Simulation summary

nitrogen-on-oxygen substitutional defect in InGaZnO₄ (amorphous, 3 K/ps cooling), O site originally coordinated by Ga (1.87 Å), Zn (2.06 Å) and In (2.12 Å), E_F at the CBM, referenced to ½N₂ and ½O₂ by r²SCAN (remark: a learned potential made the glass; not checked against measurements, and a related check on crystals missed; one site in one model) => charged-state formation energy (q = +1) 5.29 eV, charged-state formation energy (q = -1) 3.55 eV
AlCl2/Mo(110) by RPBE//rev-vdW-DF2 (remark: the same calculation in rev-vdW-DF2 missed its lab check; some starts fell apart, so it may be short-lived) => formation energy w.r.t. Al(s) + HCl(g) + H₂(g) -2.86 eV
Ru(CH3C(CH)C(CH2)CH3)(CO)3 adsorbed on Ru(10-11) by rev-vdW-DF2 (remark: this method missed its lab check; some starts fell apart, so it may be short-lived) => ΔE_f [Ru(s), CH₄(g), H₂O(g), H₂(g) reference] 6.91 eV